crystal; symmetry; system; functional; remark; result
Al(111) surface, no adsorbates or surface termination groups; -; reaction InMe3 → InMe2* + Me* (dissociative adsorption), lateral cell area of 1.10 nm²; RPBE//r2SCAN+rVV10; r2SCAN+rVV10 missed its lab check on barriers; "activation energy from the adsorbed state 0.12 eV; apparent activation energy (TS relative to the separated reactants) 0.30 eV; E_a,rev 0.52 eV; effective energy barrier (largest climb from any state to any later state on the path) 0.30 eV"
amorphous In-Ga oxide (In:Ga = 2:1); -; "Ga atom (bonded to 5 O; 3.90 Å from the defect) at an O vacancy holding one H (charge -1; as H on metal; the missing O was bonded to 2 In and 1 Ga; nearest metals Ga at 1.9 Å, In at 2.1 Å, In at 2.3 Å, In at 3.2 Å and Ga at 3.3 Å)"; LAK on r2SCAN geometries; "such values missed their lab check; a learned potential made the glass; metals trap two of the electrons, and in HSE06 such forms are almost never as stable as charge +1"; NQCC C_Q for Ga-71 -11.9 MHz
gas-phase ligand-exchange reaction RuF5 + Al(CH3)2Cl → RuClF4 + Al(CH3)2F; -; -; ωB97M-V//ωB97X-D3(BJ); not checked against measurements; "molar reaction enthalpy Δ_rH at T = 298 K -82.7 kJ/mol; Gibbs free energy of reaction at 100 °C and 1 bar -82.7 kJ/mol; Gibbs free energy of reaction at 200 °C and 1 bar -82.7 kJ/mol; Gibbs free energy of reaction at 300 °C and 1 bar -82.8 kJ/mol; Gibbs free energy of reaction at 400 °C and 1 bar -82.8 kJ/mol"
bare (0001)-oriented Co; -; "band of the symmetric Co-Cl stretch of Cl bonded to three Co (mixed with the motion of the slab's own bonds; one mode per cell) at the reacting site after the step HfCl4 → HfCl3* + Cl*, A_cell = 0.8 nm²"; rev-vdW-DF2; the product may have lower forms; average length of the bonds undergoing the stretching vibration 2.326 Å
Ir; Fm-3m; randomly placed Nb atoms on Ir sites, 5.8 per 100 lattice sites, atoms at rest, averaged over directions; PBEsol + Kubo-Greenwood; spin-orbit coupling, which is left out, would probably raise it; "ρ_0 16.0 μΩ·cm; ratio of residual resistivity ρ_0 to defect content 2.8 μΩ cm per % of sites"
amorphous In-Ga-Zn oxide (In:Ga:Zn = 2:1:3); -; "O atom (bonded to 1 In, 1 Ga and 1 Zn; 2.69 Å from the defect) at an O vacancy with one H 2.2 Å away (charge -1; as H on metal; the missing O was bonded to 1 Ga and 2 Zn; the metals nearest to the vacant site are In at 1.6 Å, In at 1.8 Å, Ga at 2.5 Å, Zn at 2.6 Å and Zn at 3.2 Å)"; DFT-r2SCAN; "such values missed their lab check; a learned potential made the glass; the structure isn't a minimum in HSE06; metals trap two of the electrons, and in HSE06 such forms are almost never as stable as charge +1; includes a lasting rearrangement of the glass"; "¹⁷O quadrupolar coupling constant C_Q 3.65 MHz; electric-field-gradient (EFG) asymmetry η 0.26"
GaAs (110) surface, bare before adsorption, with 1.5 × 10¹⁴ H atoms/cm² adsorbed; -; A = 1.35 nm² per surface cell; r2SCAN+rVV10; -; "initial-state mean Bader charge of the surface gallium atoms that go on to bond 1 added H 0.68 e; q_Ga from Bader analysis, averaged over surface Ga with 1 bonded added H, after modification 0.86 e; mean d(Ga–As) of intact back bonds, pre-modification, surface Ga receiving 1 added H 2.416 Å; ⟨d(Ga–As)⟩ of the intact back bonds after modification for surface Ga bonded to 1 of the added H atoms 2.482 Å"
the reaction (Cp)* → cyclo[CCHCHCHCH]* + H* on Mo/Si-terminated tetragonal MoSi2(110); -; -; rev-vdW-DF2; -; "length of the breaking C-H bond in the transition state 1.75 Å; absolute value of the transition-state imaginary frequency, frozen slab 830 cm⁻¹; Bader charge on the adsorbate in the transition state (net) -1.40 e; zero-point energy correction to the forward activation energy -0.22 eV"
wurtzite AlN; P63mc; O on N's site next to Y on Al's site, charge 0, spin 1/2, about C1 symmetry, nucleus: N with 4 Al at 1.87 to 1.90 Å, 1.9 Å from the atom with the most spin; r2SCAN on HSE06 geometries; this charge is never the stable one; "¹⁴N nuclear quadrupole coupling constant -0.19 MHz; integrated spin magnetization in the atom's Voronoi volume 0.061 electrons"
a-In–Ga–Zn–O with cation ratio In:Ga:Zn = 3:1:1; -; "O atom (bonded to 2 In and 2 Zn; to 2 In and 1 Zn without the defect; 2.55 Å from the defect) at an O vacancy with one H 3.9 Å away (charge +1; as H on metal; the missing O was bonded to 1 In and 3 Zn; the metals nearest to the vacant site are Zn at 2.0 Å, Zn at 2.1 Å, Zn at 2.4 Å, In at 2.5 Å and In at 3.0 Å)"; DFT-r2SCAN; "not checked against measurements; a learned potential made the glass; without the cell's charged background, about 0.2 eV higher per unit of positive charge; with the core hole its sign may differ"; "initial-state O 1s core-level shift (CLS) from the mean O binding energy in the defect-free film 0.27 eV; O 1s BE shift (initial state only, same atom, defective minus pristine) 0.69 eV"
monoclinic gallium sesquioxide; -; nearest-neighbor v(O)–N(O) pair, 4-fold Ga-coordinated O site (mean distance 2.01 Å) and 3-fold Ga-coordinated O site (mean distance 1.87 Å), total magnetic moment 1 μB for q = +2 and 0 μB for q = +1, metastable configuration for q = +1; r2SCAN + one-dimensional multiphonon theory with HSE06 coupling; "the host also self-traps holes; the repulsion is overstated; such values missed their lab check badly, and real capture can be far faster"; direct non-radiative multiphonon capture cross-section for holes at room temperature, defect initially in charge state +1 6.1e-21 cm²
model 3 of the polar SiO2/4H-SiC interfaces; -; "C atom (bonded to 1 P at 1.83 Å and 3 Si at 1.94 to 2.02 Å; bonded to the added P; 1.2 Å into the 4H-SiC from the interface at the Si face (0001) of 4H-SiC) at a Si dangling bond (backed by three C) with P in place of the Si (charge +1; spin moment 1 μB; 0.8 Å into the 4H-SiC from the interface at the Si face (0001) of 4H-SiC) in a stack"; HSE06 ΔSCF; "atoms' shifts narrowly missed their lab check; one small model of the interface; the mean of any spin-split line"; C 1s CLS vs. the same atom with the defect absent 1.35 eV
Co(CO)2(ads) → Co(CO)(ads) + CO(ads) on CoAl(110) (Al/Co termination, Al precoverage 13.2 nm⁻²); -; lateral cell area: 0.91 nm²; RPBE//rev-vdW-DF2; -; "activation energy from the adsorbed reactant 0.73 eV; E_a of the reverse step, with the products adsorbed apart as the reference 0.85 eV; change in apparent activation energy relative to the clean surface, both measured from the gas phase -0.60 eV"
zinc-blende ZnS(110), with one H2S for each top Zn, a third of them split into SH and H; -; band of the antisymmetric S-H stretch of hydrogen-bonded SH2 bonded to Zn (one mode per cell) at the reacting site after the step S-H* + MoO2Cl2 → S-MoO2Cl* + HCl, 1.2 nm² cell; rev-vdW-DF2; the product may have lower forms; harmonic vibrational frequency 2221 cm⁻¹
zinc-blende gallium monophosphide; -; Sn(P), charge +1, spin 1, about C3v symmetry, nucleus: Ga with 4 P at 2.35 to 2.38 Å, 5.98 Å from the atom with the most spin, mean of 6 alike; PBEsol on HSE06 geometries; the ground state is unsure; integrated spin magnetization in the atom's Voronoi volume 0.016 electrons
polar orthorhombic (Pca21) HfO2 with Y on 6.25% of the cation sites and Ta on 6.25% of the cation sites; -; (001) layer under equibiaxial strain of 0%, one Hf28Y2Ta2O64 special quasi-random cell, domain-wall-free polarization reversal through the tetragonal phase; DFT (LDA); not checked against measurements; "ΔE_sw (switching barrier) 67.3 meV per formula unit; energy difference between the reversed and initial states at fixed dopant positions -3.5 meV per formula unit; switched charge density along c divided by two (P_s) 56.1 μC cm⁻²"
a Ga dangling bond (backed by three N) near the interface of SiO2 on the polar faces of Al0.25Ga0.75N; -; 0.6 Å into the Al0.25Ga0.75N from interface 1, the metal face, (0001), of Al0.25Ga0.75N against SiO2, total charge 0, reaction: among the atoms of Ga-H + NH3, a step that breaks Ga-H, Ga-O and N-H and forms Al-N, Al-H, Ga-O and H-H; DFT-r2SCAN; "one path at one site in one model; the H2 is bound to the site; not checked against measurements"; "E(initial) w.r.t. isolated passivated site (q = 0) + gas-phase NH3 -1.77 eV; final-state energy minus the summed energies of the separate neutral passivated site and gas-phase NH3 molecule -0.62 eV"
amorphous In-Ga-Zn oxide (In:Ga:Zn = 3:1:2); -; "Zn atom (bonded to 4 O; 3.56 Å from the defect) at an O vacancy with one H 2.8 Å away (charge -1; as H on metal; the missing O was bonded to 1 In, 1 Ga and 2 Zn; the metals nearest to the vacant site are Ga at 1.5 Å, In at 1.8 Å, Zn at 2.7 Å, Zn at 2.9 Å and Zn at 3.0 Å)"; DFT-r2SCAN; "not checked against measurements; a learned potential made the glass; it may ionize in a larger cell; metals trap two of the electrons, and in HSE06 such forms are almost never as stable as charge +1; without the cell's charged background, about 0.2 eV higher per unit of positive charge; with the core hole its sign may differ"; "initial-state Zn 1s core-level shift (CLS) from the mean Zn binding energy in the defect-free film 0.24 eV; Zn 1s BE shift (initial state only, same atom, defective minus pristine) 0.22 eV"
α-quartz silicon(IV) oxide; -; nearest-neighbor Sn(Si)–Ga(Si) pair, charge 0, spin 1/2, about C1 symmetry, nucleus: Si with 4 O at 1.59 to 1.62 Å, 3.34 Å from the atom with the most spin; r2SCAN on HSE06 geometries; -; integrated spin magnetization in the atom's Voronoi volume -0.001 electrons
indium gallium zinc oxide; P2/m, #10; W(Ga), Ga and Zn ordered in rows, charge +1, spin 1, about Cs symmetry, nucleus: Zn with 4 O at 1.95 to 2.03 Å, 3.24 Å from the atom with the most spin, mean of 2 alike; PBEsol on HSE06 geometries; the sign means little, as η is near 1; C_Q(⁶⁷Zn) 9.86 MHz
2H-WS2; P63/mmc; Mo on W's site next to interstitial H, 2H polytype, at the measured lattice, charge 0, Cs symmetry, local vibrational mode: the 3rd highest of 4, a bend or wag of H across its bond to S; DFT-PBEsol; -; harmonic frequency 513 cm⁻¹
the gas-phase ligand exchange WH(CH3)5 + AlH3 → WH2(CH3)4 + AlH2(CH3); -; -; ωB97X-D3(BJ); -; "W-H bond length in the first product (bond formed by the reaction) 1.68 Å; W-H Mayer BO (bond formed, product 1) 0.92; Hirshfeld charge of W in the first product 0.54 e; length of the new aluminum–carbon bond in the second reaction product 1.95 Å; Mayer bond order between the newly bonded Al and C atoms in the second product 1.07; Hirshfeld charge of the aluminum atom in the second product 0.52 e"
a-In–Ga–Zn–O with cation ratio In:Ga:Zn = 1:2:1; -; O atom (of those within 4 Å) whose 1s level changes most at interstitial H (charge -1); LAK ΔSCF on r2SCAN geometries; "not checked against measurements; a learned potential made the glass; without the cell's charged background, about 0.2 eV higher per unit of positive charge; most sites include a lasting rearrangement of the glass; most sites probably have a lower form"; site-averaged O 1s CLS in 1 In + 1 Ga + 1 Zn coordination (3 sites, site BE minus mean O BE in the defect-free film) -0.32 eV
Si(110) slab with H atoms on the remaining surface sites; -; band of the bend of SiH bonded to three Si (8 modes per cell) beside the reacting site before the step BCl3(g) → BCl2* + Cl* (at two bonded surface atoms (bare Si and bare Si)), A_cell = 1.3 nm²; r2SCAN+rVV10; not checked against measurements; I_IR per cell (E ⊥ surface) 4.6 km/mol
bare m-HfO2(001) surface; -; "O atom (bonded to C; 3.7 Å above the adsorbate-free surface's top heavy atom) of intact adsorbed Mo(CO)6, adsorbed at an areal density of 0.95/nm²"; PBEsol ΔSCF on r2SCAN+rVV10 geometries; "not checked against measurements; the surface is metastable, as it has a lower form; a bond of the surface opens"; ΔE_B(O 1s) vs. O bonded to C in gas-phase molybdenum hexacarbonyl -0.93 eV
4H-carborundum; P6_3mc, #186; nearest-neighbor Mg(Si)–Mg(Si) pair, Si h site and Si k site, spin polarization 5 μB at q=+1, 4 μB at q=0, metastable atomic arrangement at q=0; DFT-HSE06; "the spin is unsure; such barriers missed their lab check, and real ones can be far lower"; hole capture barrier from Marcus theory (initial charge state 0) 0.00 eV
HF-induced splitting of SiF3-N(CH3)SiH3 (SiCN model cluster) at its Si–N bond under aqueous conditions; -; 3 additional explicit water molecules, 1 M etchant, associative mechanism; LC-ωPBE-D3(BJ)/SMD//B3LYP-D4; "this method missed its lab check; ωB97M-V's Si-N barriers are far below those from measured etch rates"; "effective activation Gibbs energy at 25 °C (maximum rise above the lowest preceding minimum, reactants included) 49.3 kJ/mol; base-10 logarithm of the per-bond Eyring rate in s⁻¹ at 25 °C and an etchant concentration of 1 mol L⁻¹ 4.2"
zinc cluster (n = 2) on a bare InP(110) substrate; -; lowest-energy structure found, unreacted with the surface; HSE06+D3(BJ)//r2SCAN+rVV10; "the same calculation in r2SCAN+rVV10 missed its lab check; the intact adatom is only metastable"; "cluster binding energy per atom vs. separated adatoms on the surface (positive = bound) -0.07 eV; energy to remove one atom from the cluster as an isolated adatom -0.15 eV"
amorphous In-Ga oxide (In:Ga = 1:1); -; O atom (bonded to 3 Ga at 1.84 to 2.27 Å), defect-free, quenched sample 7; LAK on r2SCAN geometries; "such values missed their lab check; a learned potential made the glass"; ¹⁷O quadrupolar coupling constant C_Q 4.23 MHz
the reaction Al(acac)I2* → Al(acac)I* + I* on Al-terminated NiAl(100); -; acac: acetylacetonate; r2SCAN+rVV10//rev-vdW-DF2; "the same calculation in rev-vdW-DF2 missed its lab check; the barrier may be too low, as DFT didn't follow the whole path"; "activation energy from the adsorbed reactant 0.28 eV; E_TS − E(gas-phase reactant) -3.75 eV"
trinickel aluminide; Pm-3m, #221; randomly located aluminum vacancy defects (V_Al), 12.0 per 100 lattice sites, i.e. 48% of the Al sublattice, ferromagnetic initialization, static lattice, directionally averaged; LDA + Kubo-Greenwood on PBEsol geometries; "over 15% unsure, as the sampled cells differ; any ferromagnetism of this host is weak, and may not be real; the lattice partly rebuilt itself on relaxing; a cell changed shape, which a film might not allow"; "ρ_0↑ (↑ = spin parallel to the starting moments) 84 μΩ·cm; spin-down residual resistivity (spin antiparallel to the initial moments) 120 μΩ·cm"
non-crystalline In-Zn oxide of metal composition In:Zn = 1:2; -; "O atom (bonded to 1 In and 3 Zn; 1.62 Å from the defect) at interstitial H (charge -1; as a hydroxyl; nearest metals Zn at 2.2 Å, Zn at 2.4 Å, Zn at 2.5 Å, Zn at 2.5 Å and Zn at 2.6 Å)"; DFT-r2SCAN; "not checked against measurements; a learned potential made the glass; it may ionize in a larger cell; metals trap two of the electrons, and in HSE06 such forms are almost never as stable as charge +1; includes a lasting rearrangement of the glass; without the cell's charged background, about 0.2 eV higher per unit of positive charge; with the core hole its sign may differ"; "initial-state O 1s core-level shift (CLS) from the mean O binding energy in the defect-free film 0.11 eV; O 1s BE shift (initial state only, same atom, defective minus pristine) 0.09 eV"